Calculated properties

PBE gives an ultrathin sheet of InSe (uniaxial ΔL/L0 = +1.6% along the in-plane direction orthogonal to a shortest lattice vector) an average nearest-neighbor distance of 2.686 angstrom, a thickness between the outermost atoms of 5.350 angstrom, a shortest Se nearest-neighbour distance of 2.686 angstrom, a first-shell Se bond distance (max.) of 2.696 angstrom and an in-plane lateral strain of -0.410 %.
PBE predicts that Na3PSe4 (I-43m) (in the unit cell of Na3SbSe4) has an average nearest-neighbor distance of 2.564 angstrom and an average P-site bond length (4 nearest neighbors) of 2.249 angstrom.